First-principles data

With r²SCAN+D3(BJ)-ATM, we obtain for In₂Si₂S₅O (Cm) (at the lattice parameters of Al₂Si₂S₅O) a theoretical band gap of 1.62 eV.
With HSE06, we obtain for ZrTiPt2Si2 (P-4m2) a bulk modulus of 178 GPa.
With r2SCAN, we obtain for Ti₃Sr₂O₈ (C2/m) a volume of 13.4 Å³/atom.
Calculations on CuRuCaSi₂ (F222) (I4̄m2-ordered) with r²SCAN+SOC yield a density of states within about 0.4 eV of the Fermi level of 0.512 states/eV per atom.